Computed values

Task: estimate the SevenNet-0 (machine-learned potential) result for Te_Sb in Sc4AsSbBi2 (space group P2/m, #10) (sublattice concentration 1/4).
Answer: substitution energy E_sub -0.87 eV

Q: What does DFT (LDA) give for Si_Ge (5-fold site) in iron germanide (Fe2Ge3) (space group P-4c2, #116) (sublattice concentration 1/24) (remark: doubtful: it includes the strain energy of another functional's geometry)?
A: The substitution energy E_sub is -0.45 eV.

Q: What does SCAN+rVV10 give for Te substituting for Cl in K2MgCl2I2 (space group I4/mmm) (1 in 10) (remark: doubtful: it includes the strain energy of another functional's geometry)?
A: The substitution energy E_sub is 3.81 eV.

Task: estimate the BLYP result for Na_Sr (10-fold site) in strontium titanium oxide (Sr3TiO5) (space group I4/mcm, #140) (sublattice concentration 1/12) (remark: doubtful: it includes the strain energy of another functional's geometry).
Answer: substitution energy E_sub 3.52 eV

Task: estimate the DFT-r2SCAN result for Se_I in Ba2AgO6I (space group R-3, #148) (sublattice concentration 1/4) (remark: doubtful).
Answer: substitution energy E_sub 0.43 eV

Task: estimate the mBEEF result for Al substituting for Ga in AgGaSe2 (space group P-4m2) (1 in 8) (remark: doubtful: it includes the strain energy of another functional's geometry).
Answer: substitution energy E_sub -0.89 eV

Task: estimate the DFT-PBEsol result for Bi_Te (next to 2 Cd and 2 Zn) in CdZn3Se2Te2 (space group Amm2, #38) (sublattice concentration 1/8).
Answer: substitution energy E_sub 1.88 eV

Task: estimate the DFT (LDA) result for As substituting for C (next to 1 Si) in SnSi4C3Ge2 (space group P3m1) (1 in 9) (remark: doubtful: it includes the strain energy of another functional's geometry).
Answer: substitution energy E_sub 1.11 eV

Q: What does DFT-r2SCAN give for Zn_In in intermetallic AuInSn (space group F-43m, #216) (sublattice concentration 1/8)?
A: The substitution energy E_sub is 0.11 eV.

Task: estimate the BEEF-vdW result for Y_La in lanthanum iron tin oxide (La2FeSnO6) (space group R-3, #148) (sublattice concentration 1/6) (remark: not the ground state; doubtful: it includes the strain energy of another functional's geometry).
Answer: substitution energy E_sub 0.23 eV

Task: estimate the DFT-PBEsol result for Hf_Ta (site 2 of 4) in tantalum tungsten titanium carbide (Ta4WTiC6) (space group P3m1, #156) (sublattice concentration 1/16).
Answer: substitution energy E_sub -0.59 eV

Task: estimate the PBEsol+D3(BJ) result for Li substituting for Na in NaBH3 (space group P-1) (1 in 12) (remark: doubtful: it includes the strain energy of another functional's geometry).
Answer: substitution energy E_sub 0.00 eV

Task: estimate the DFT-PBEsol result for B_N (site 1 of 3) in Nb3WCN3 (space group P3m1, #156) (sublattice concentration 1/12).
Answer: substitution energy E_sub 3.23 eV

Task: estimate the vdW-DF-C09 result for S_P in barium palladium phosphide (BaPdP) (space group P213, #198) (sublattice concentration 1/16) (remark: doubtful: it includes the strain energy of another functional's geometry).
Answer: substitution energy E_sub -1.01 eV

Task: estimate the DFT-HSE06 result for Cd_Al in GaAlPAs (space group Pmm2, #25) (sublattice concentration 1/8) (remark: doubtful: it includes the strain energy of another functional's geometry).
Answer: substitution energy E_sub 2.24 eV

Task: estimate the SOGGA11 result for Li_Cu in intermetallic CuAl7 (space group P4/mmm, #123) (sublattice concentration 1/4) (remark: doubtful: it includes the strain energy of another functional's geometry).
Answer: substitution energy E_sub -0.62 eV

Q: What does DFT-PBEsol give for a vanadium-on-Zr substitution in intermetallic ZrRh3Zn2 (space group P-3m1, #164) (sublattice concentration 1/6)?
A: The substitution energy E_sub is 1.22 eV.

Task: estimate the optPBE-vdW result for Zn_Al in intermetallic ZrPt3Al2 (space group P63/mmc, #194) (sublattice concentration 1/12).
Answer: substitution energy E_sub 0.92 eV

Q: What does r²SCAN+SOC give for Si_Sn (site 1 of 2) in intermetallic Ni6AuIn3Sn2 (space group Pmm2, #25) (sublattice concentration 1/4) (remark: doubtful: it includes the strain energy of another functional's geometry)?
A: The substitution energy E_sub is 0.06 eV.

Q: What does DFT-HSE06 give for Se_Sb (site 2 of 2) in GaAlPSb (space group Pm, #6) (sublattice concentration 1/8) (remark: doubtful: it includes the strain energy of another functional's geometry)?
A: The substitution energy E_sub is 0.10 eV.

Q: What does DFT-r2SCAN give for Si substituting for Al in LaAlGe (space group P63/mmc) (1 in 12)?
A: The substitution energy E_sub is 0.47 eV.

Task: estimate the DFT (LDA) result for Se_As in InGa5P4As2 (space group C222, #21) (sublattice concentration 1/4) (remark: doubtful: it includes the strain energy of another functional's geometry).
Answer: substitution energy E_sub 0.38 eV

Task: estimate the r²SCAN+rVV10 result for S_Se (site 2 of 8) in hafnium zirconium tin selenide (Hf2ZrSnSe8) (space group P3m1, #156) (sublattice concentration 1/24).
Answer: substitution energy E_sub -0.45 eV

Q: What does DFT-HSE06 give for Y_Ta (site 1 of 2) in 6R-tantalum diselenide (sublattice concentration 1/8) (remark: doubtful: it includes the strain energy of another functional's geometry)?
A: The substitution energy E_sub is -1.57 eV.